Simulation summary

Within DFT-HSE06, Nb4Au [C2/m, No. 12] is found to have an E_f of -0.04 eV atom⁻¹.
NbNi2Si2 [I4/mmm, No. 139] was studied in HISS (remark: without LO-TO splitting), where its top zone-centre optical mode equals 564 1/cm.
Within DFT (LDA), Sr2Ta2O7 [C2/m, No. 12] is found to have an E_f of -3.39 eV atom⁻¹.
YZrAl [P4/nmm, No. 129] was studied in DFT-PBEsol, where its E_f equals -0.27 eV atom⁻¹.
MoN [P6_3/mmc, No. 194] (+2.4% (10-10) biaxial strain) was studied in DFT-r2SCAN, where its lowest q = 0 optical phonon frequency ν_opt (minus sign if imaginary) equals 95.55 1/cm.
wurtzite BeS (-0.75% (11-20) biaxial strain) was studied in DFT-PBEsol, where its atomic volume equals 14.0 A^3/atom.
Mo3S5Se [P3m1, No. 156] was studied in rVV10, where its E_f equals -0.90 eV atom⁻¹.
Within PET-OMat-S+D3(BJ) (machine-learned potential), magnesite (MgCO3) [R-3c, No. 167] ([1-100] axis strained uniaxially by -1.5%) is found to have a strain energy of 1.565 meV per atom and an applied uniaxial stress (σ > 0 for tension) of -3.446 GPa.
Within DFT (LDA), YInAl2N4 [I-4] (+1.5% biaxial strain in the (001) plane) is found to have a strain energy of 1.673 meV per atom and a ⟨σ_∥⟩ (tension positive) of 1.330 GPa.
MnIrPtAu [Pmmm, No. 47] was studied in DFT-PBEsol (remark: not the ground state), where its compression modulus equals 239 GPa.
Mg4CdZnSe6 [P2/m, No. 10] was studied in PET-MAD-S 1.6 (machine-learned potential), where its compression modulus equals 67 GPa.
Within SevenNet-l3i5+D3(BJ) (machine-learned potential), CdGa2SnO6 [P-3m1, No. 164] is found to have a Voigt–Reuss–Hill shear modulus of 41.18 GPa, a VRH Young's modulus of 108.1 GPa, an elastic modulus C11 of 233.7 GPa, an elastic modulus C12 of 113.4 GPa, an elastic modulus C13 of 81.14 GPa and an elastic modulus C33 of 72.05 GPa.
Within WC, MgLa2Ga3 [P4/mmm, No. 123] is found to have a D(E) averaged from about 0.2 eV below to about 0.2 eV above E_F of 0.659 states/eV per atom.
BeCd2Te3 [Cc, No. 9] was studied in DFT-PBEsol, where its atomic volume equals 29.4 A^3/atom.
Measurements on C (phase not stated) at ambient pressure find a band gap of 5.2 eV. rhombohedral graphite (C) [R-3m] (at 1 GPa) was studied in r2SCAN+rVV10, where its computed energy band gap equals 0.00 eV.
TiMoS3Te [P3m1, No. 156] was studied in r2SCAN+rVV10, where its D(E) averaged from about 0.2 eV below to about 0.2 eV above E_F equals 0.419 states/eV per atom, its maximum local spin moment equals 0.079 μ_B and its spin polarization near the Fermi level equals 29.06 %.
Within rev-vdW-DF2, Se [P3_121, No. 152] (+0.75% [11-20]/[0001] shear strain) is found to have a lowest q = 0 optical phonon frequency ν_opt (minus sign if imaginary) of 121.8 1/cm.
V4PdZn [P4/mmm] was studied in DFT-HSE06, where its lowest q = 0 optical phonon frequency ν_opt (minus sign if imaginary) equals 59.73 1/cm.
Sr2BiSbO6 [R-3, No. 148] was studied in DFT-PBEsol, where its hole conductivity effective mass (directional harmonic mean) equals 1.187 m0, its Voigt–Reuss–Hill shear modulus equals 41.67 GPa, its VRH Young's modulus equals 112.5 GPa, its elastic modulus C11 equals 220.1 GPa, its elastic modulus C12 equals 108.5 GPa and its elastic modulus C13 equals 75.64 GPa.
K2YScTe4 [P2/m, No. 10] was studied in PBEsol+D3(BJ)-ATM, where its atomic volume equals 31.2 A^3/atom.
Cd4ZnSe2Te3 [R3m, No. 160] (fixed Hg4ZnSe2Te3 cell) was studied in DFT-r2SCAN (remark: without LO-TO splitting), where its top zone-centre optical mode equals 193 1/cm.
Cd2LaS3 [P-3m1, No. 164] was studied in DFT-HSE06, where its compression modulus equals 56 GPa.
BaSrAg2P2 [P-3m1, No. 164] (ε_biax = -3.6% in the (0001) plane, all other strains zero) was studied in DFT-PBEsol (remark: without LO-TO splitting), where its top zone-centre optical mode equals 300 1/cm.
Within MACE-MPA-0 (machine-learned potential), MoPtNi2 [Pmm2, No. 25] (remark: without LO-TO splitting) is found to have a top zone-centre optical mode of 214 1/cm.
Within DFT (LDA), Cs5AuI4 [I4/mmm, No. 139] is found to have a computed energy band gap of 2.70 eV.
Sr3CaO4 [Pm-3m, No. 221] ([001] axis strained uniaxially by -1%) was studied in DFT-PBEsol (remark: without LO-TO splitting), where its top zone-centre optical mode equals 350 1/cm.
ScZnGaGe [Pmmm, No. 47] was studied in DFT-PBEsol (remark: without LO-TO splitting), where its top zone-centre optical mode equals 270 1/cm.
LaLuIr4B4N2 [Cmmm, No. 65] was studied in HISS, where its D(E) averaged from about 0.4 eV below to about 0.4 eV above E_F equals 0.094 states/eV per atom, its Voigt–Reuss–Hill shear modulus equals 110.3 GPa, its VRH Young's modulus equals 290.6 GPa, its frequency of the highest optical mode at Γ in the computed cell equals 1163 1/cm, its polycrystalline Poisson's ratio ν (Hill average) equals 0.318 and its polycrystalline longitudinal sound velocity equals 5.620 km/s.
SnMoS4 [Cm] was studied in optPBE-vdW, where its D(E) averaged from about 0.2 eV below to about 0.2 eV above E_F equals 0.356 states/eV per atom.
TaAlPt4 [F-43m, No. 216] was studied in MACE-MPA-0 (machine-learned potential), where its lowest q = 0 optical phonon frequency ν_opt (minus sign if imaginary) equals -90.91 1/cm.
InGa2BAs4 [Cm] was studied in vdW-DF2, where its computed energy band gap equals 0.00 eV.
orthorhombic BeSiN2 [Pna21] (+0.8% biaxial strain in the (001) plane) was studied in DD-RSH-CAM, where its computed minimum direct band gap equals 7.824 eV.